| crystal | space group | theory | result |
|---|---|---|---|
| MgNi$_4$CoO$_8$ | P-1, No. 2 | r2SCAN+U | m$_e$* (3° from [01−1]) 0.75 mₑ; m$_e$* (20° from [111]) 0.99 mₑ; electron mass 20° off the a-axis 1.0 mₑ |
| BaAgHgF6 | P1 | DFT (r2SCAN) | m$_e$* (5° from [111]) 14 mₑ; m$_e$* (14° from [10−1]) 36 mₑ |
| Sr$_3$TiO$_5$ | I4/mcm, No. 140 | DFT (r2SCAN) | in-plane (ab) electron effective mass 1.8 mₑ; effective mass of electrons along the crystallographic c axis 1.0 mₑ |
| K$_3$WF$_7$ | Cm, No. 8 | r2SCAN+U | m$_e$* (6° from [10−1]) 0.59 mₑ; m$_e$* (15° from [101]) 0.67 mₑ; b-axis electron effective mass 0.74 mₑ |